DFT results

* Mg3PdGa2Al3 (P31m), neutral Al vacancy, 27-atom cell, from the pure elements: MACE-MPA-0 (machine-learned potential) energy of formation 1.25 eV
* Ti$_6$InBi (No. 38), $\mathrm{V_{Bi}}$[0], relative to the pure elements, supercell of 32 atoms: HSE06 (remark: doubtful: it includes the strain energy of another functional's geometry) energy of formation 3.94 eV
* SrCo6S8 (R-3), neutral Co vacancy, 30-atom cell, from the pure elements: LDA (remark: doubtful: it includes the strain energy of another functional's geometry) energy of formation 1.68 eV
* Pt$_2$Se$_3$Te (No. 1), $\mathrm{Pt_{Te}}$[0] (site 2 of 2), relative to the pure elements, supercell of 36 atoms: rVV10 energy of formation 0.93 eV
* potassium iododichloride (No. 166), $\mathrm{I_{Cl}}$[0], relative to the pure elements, supercell of 28 atoms: r2SCAN energy of formation 0.56 eV
* RuCu$_2$O$_5$ (No. 12), $\mathrm{V_{Cu}}$[0] (5-fold site), relative to the pure elements, supercell of 32 atoms: PBEsol energy of formation 1.21 eV
* Ba$_2$CrNbO$_6$ (No. 225), $\mathrm{V_{O}}$[0], relative to the pure elements, supercell of 40 atoms: TM (remark: not the ground state; doubtful: it includes the strain energy of another functional's geometry) energy of formation 5.69 eV
* Co4Al3Ge (Pmmm), neutral Co vacancy (next to 6 Al, 6 Co and 2 Ge), 32-atom cell, from the pure elements: PBEsol energy of formation 0.66 eV
* Sr$_2$Ag$_4$In$_3$Al (No. 115), $\mathrm{Ag_{i}}$[0], relative to the pure elements, supercell of 30 atoms: SevenNet-0 (machine-learned potential) energy of formation 0.83 eV
* YSc$_4$Ir$_5$ (No. 123), $\mathrm{V_{Sc}}$[0] (14-fold site), relative to the pure elements, supercell of 40 atoms: PBEsol (remark: doubtful) energy of formation 4.08 eV
* CaGa$_2$Al (No. 62), $\mathrm{Ca_{Ga}}$[0] (4-fold site), relative to the pure elements, supercell of 32 atoms: HSE06 (remark: doubtful: it includes the strain energy of another functional's geometry) energy of formation 1.79 eV
* NbRhSi (No. 62), $\mathrm{Nb_{Rh}}$[0], relative to the pure elements, supercell of 24 atoms: TM (remark: doubtful: it includes the strain energy of another functional's geometry) energy of formation 2.03 eV
* MgZnO$_2$ (No. 156), $\mathrm{V_{Zn}}$[0], relative to the pure elements, supercell of 36 atoms: PBEsol energy of formation 5.77 eV
* HfSnPtSe6 (Cm), neutral H interstitial, 27-atom cell, from the pure elements: r2SCAN+D3(BJ) energy of formation 0.98 eV
* In$_4$N$_2$PAs (No. 111), $\mathrm{V_{In}}$[0], relative to the pure elements, supercell of 32 atoms: PBEsol energy of formation 2.65 eV
* Sn$_3$GeO$_8$ (No. 21), $\mathrm{V_{O}}$[0] (site 2 of 3), relative to the pure elements, supercell of 36 atoms: r2SCAN energy of formation 4.11 eV
* W$_2$Mo$_3$AlN$_6$ (No. 156), $\mathrm{W_{Al}}$[0], relative to the pure elements, supercell of 48 atoms: MS-B86bl (remark: doubtful: it includes the strain energy of another functional's geometry) energy of formation 2.82 eV
* Ga$_2$B$_5$N$_6$As (No. 8), $\mathrm{V_{B}}$[0] (site 3 of 5), relative to the pure elements, supercell of 42 atoms: r2SCAN+D4 (remark: doubtful: it includes the strain energy of another functional's geometry) energy of formation 2.82 eV
* ScCo2NiC (P4/mmm), neutral Ni vacancy, 30-atom cell, from the pure elements: PBEsol energy of formation 0.26 eV
* LaTa3O9 (Pnma), neutral O vacancy (site 4 of 6), 52-atom cell, from the pure elements: PBEsol energy of formation 5.29 eV
* In$_7$GaP$_2$As$_6$ (No. 25), $\mathrm{Ga_{As}}$[0] (site 2 of 4), relative to the pure elements, supercell of 32 atoms: r2SCAN+rVV10 (remark: doubtful: it includes the strain energy of another functional's geometry) energy of formation 2.10 eV
* ScPb$_2$BiO$_6$ (No. 14), $\mathrm{V_{Pb}}$[0], relative to the pure elements, supercell of 40 atoms: PBEsol energy of formation 3.58 eV
* Rh2Ni2AsP (P4mm), neutral Rh-on-As antisite, 24-atom cell, from the pure elements: OFR2 (remark: doubtful: it includes the strain energy of another functional's geometry) energy of formation 3.64 eV
* Fr$_4$TiSe$_4$ (No. 121), $\mathrm{V_{Ti}}$[0], relative to the pure elements, supercell of 36 atoms: PBEsol energy of formation 7.51 eV
* Pb$_4$S$_3$Se (No. 47), $\mathrm{Pb_{i}}$[0], relative to the pure elements, supercell of 32 atoms: r2SCAN (remark: doubtful: it includes the strain energy of another functional's geometry) energy of formation 2.93 eV
* Al$_8$As$_3$Sb$_5$ (No. 6), $\mathrm{As_{Sb}}$[0] (site 1 of 4), relative to the pure elements, supercell of 64 atoms: WC (remark: doubtful: it includes the strain energy of another functional's geometry) energy of formation -0.66 eV
* Fe$_3$Al$_2$Si (No. 194), $\mathrm{V_{Fe}}$[0], relative to the pure elements, supercell of 36 atoms: PET-OMat-S (machine-learned potential) energy of formation 1.32 eV
* Cr5MnSi2 (P-4m2), neutral Si-on-Cr antisite (site 2 of 2), 32-atom cell, from the pure elements: WC (remark: doubtful: it includes the strain energy of another functional's geometry) energy of formation 0.74 eV
* NiCuIn$_3$ (No. 156), $\mathrm{V_{In}}$[0] (next to 3 Cu, 6 In and 2 Ni), relative to the pure elements, supercell of 30 atoms: optPBE-vdW (remark: doubtful: it includes the strain energy of another functional's geometry) energy of formation 0.21 eV
* NbMo$_4$Pt$_2$Cu (No. 115), $\mathrm{V_{Nb}}$[0], relative to the pure elements, supercell of 32 atoms: PET-OMat-S (machine-learned potential) energy of formation 2.71 eV
* Hf$_2$TiZrO$_8$ (No. 82), $\mathrm{Zr_{Hf}}$[0] (8-fold site), relative to the pure elements, supercell of 48 atoms: MACE-MPA-0 (machine-learned potential) energy of formation 0.60 eV
* CdZn$_5$S$_5$Se (No. 8), $\mathrm{V_{Zn}}$[0] (site 2 of 5), relative to the pure elements, supercell of 36 atoms: optB88-vdW (remark: doubtful: it includes the strain energy of another functional's geometry) energy of formation 3.75 eV